Simulation summary

## SiC (P63mc), Si on C's site at the C core of the Frank partial of vacancy type, 4H polytype, Burgers vector 1/4[0001], line along ⟨11-20⟩, fault plane (0001), lowest core structure found, one defect per 12.3 Å of line
HSE06 on r²SCAN geometries results
remark: the same calculation in r2SCAN missed its lab check in Si
E_b to the dislocation (q = 0, E_b > 0 attractive): 4.21 eV
E_b to the dislocation (q = +1, E_b > 0 attractive): 5.06 eV

## Si (silicon) (Fd-3m), Cd dopant on the Si lattice site at the Shockley partial with 90° between its line and Burgers vector, Burgers vector 1/6⟨112⟩, line along ⟨110⟩, glide plane (111), core structure: glide set, with the single-period reconstruction, one defect per 15.4 Å of line
r2SCAN results
remark: this method missed its lab check
binding energy to the dislocation (positive = attractive) for a mid-gap Fermi level, charge state 0 at the core and -1 in the bulk: 1.29 eV
E_b to the dislocation (q = 0, E_b > 0 attractive): 1.38 eV
E_b to the dislocation (q = -1, E_b > 0 attractive): 1.07 eV
E_b to the dislocation (q = -2, E_b > 0 attractive): 0.99 eV